* cubic thorium monophosphide [Fm-3m, #225]: r²SCAN density 8.64 g/cm³, energy above competing phases -310 meV/atom, cohesive energy 6.40 eV/atom, states at Fermi level 0.60 per eV per atom; vs lab value: density = 8.81 g/cm³ (cubic), cohesive energy = 1270 kJ/mol (heats of formation)
* CsBeI3 [R3m]: r²SCAN density 3.87 g/cm³, energy above competing phases 30 meV/atom, cohesive energy 2.77 eV/atom
* HfTiH3 [Cmme]: r²SCAN density 8.23 g/cm³, energy above competing phases 12 meV/atom, cohesive energy 4.11 eV/atom, states at Fermi level 0.43 per eV per atom
* TiCo2Zn [Fm-3m]: r²SCAN density 7.86 g/cm³, energy above competing phases -33 meV/atom, cohesive energy 4.19 eV/atom, states at Fermi level 0.44 per eV per atom
* Zn2AsPSe6 [P31m]: rev-vdW-DF2 density 5.02 g/cm³, energy above competing phases 94 meV/atom
* tetragonal YAgSb2 [P4/nmm, #129]: r²SCAN+rVV10 density 7.55 g/cm³, energy above competing phases -18 meV/atom, cohesive energy 4.00 eV/atom, states at Fermi level 0.27 per eV per atom
* monoclinic Dy2Sc2S5 [C2/m, #12]: r²SCAN density 4.99 g/cm³, energy above competing phases 33 meV/atom, states at Fermi level 0.36 per eV per atom
* rhombohedral RbLaO2 [R-3m, #166]: r²SCAN density 5.38 g/cm³, energy above competing phases -102 meV/atom, cohesive energy 5.42 eV/atom
* tetragonal Cs2Sn2O3 [I4/mmm, #139]: r²SCAN+rVV10 density 5.13 g/cm³, energy above competing phases 20 meV/atom, cohesive energy 4.04 eV/atom; vs lab value: Cs2Sn2O3 (orthorhombic, Pnma): density = 4.84 g/cm³
* tetragonal ThSbN [P4/nmm, #129]: r²SCAN+rVV10 density 8.88 g/cm³, energy above competing phases -2 meV/atom, cohesive energy 6.14 eV/atom, states at Fermi level 0.18 per eV per atom
* orthorhombic NaAuSe [Pnma, #62]: r²SCAN+rVV10 density 6.68 g/cm³, energy above competing phases 14 meV/atom, cohesive energy 3.23 eV/atom
* orthorhombic TlIn3Br4 [Pmm2, #25]: optB86b-vdW density 5.60 g/cm³, energy above competing phases 4 meV/atom
* hexagonal Ru2Ir7C [P-6m2, #187]: r²SCAN density 19.56 g/cm³, cohesive energy 6.92 eV/atom, states at Fermi level 0.838 per eV per atom
* orthorhombic LaIrS3 [Cmcm, #63]: r²SCAN density 7.28 g/cm³, energy above competing phases 65 meV/atom, cohesive energy 5.43 eV/atom
* monoclinic cesium azide [C2/m, #12]: r²SCAN density 3.41 g/cm³, energy above competing phases 12 meV/atom, cohesive energy 3.94 eV/atom; vs lab value: CsN3 (I4/mcm): density = 3.5 g/cm³ (approximate)
* tetragonal VMoFe [I4mm, #107]: r²SCAN density 8.21 g/cm³, energy above competing phases 196 meV/atom, cohesive energy 4.92 eV/atom, states at Fermi level 0.65 per eV per atom
* trigonal LuMgAlC2 [P3m1, #156]: r²SCAN density 6.39 g/cm³, energy above competing phases 110 meV/atom, cohesive energy 5.24 eV/atom
* trigonal AlGe2Se [P-3m1, #164]: r²SCAN+rVV10 density 4.37 g/cm³, energy above competing phases 16 meV/atom, cohesive energy 4.07 eV/atom
* KFePdO4 [P2/m]: r²SCAN density 4.43 g/cm³, cohesive energy 4.23 eV/atom
* trigonal K2Tl2V2O7 [P-3m1, #164]: r²SCAN density 5.06 g/cm³, energy above competing phases -17 meV/atom, cohesive energy 4.89 eV/atom
* orthorhombic arsenic(III) fluoride [Pna2_1, #33]: r²SCAN density 3.26 g/cm³, energy above competing phases 6 meV/atom, cohesive energy 3.64 eV/atom
* rhombohedral ordered Tl4BSe3Br0.5Cl0.5 [R3m, #160]: r²SCAN density 6.71 g/cm³, cohesive energy 3.12 eV/atom
* Hf3MoC4 [R-3m]: r²SCAN density 11.88 g/cm³, energy above competing phases 55 meV/atom, cohesive energy 7.70 eV/atom, states at Fermi level 0.22 per eV per atom
* hexagonal Li6PdPt2 [P6/mmm, #191]: r²SCAN+rVV10 density 7.45 g/cm³, energy above competing phases 3 meV/atom, cohesive energy 3.38 eV/atom, states at Fermi level 0.22 per eV per atom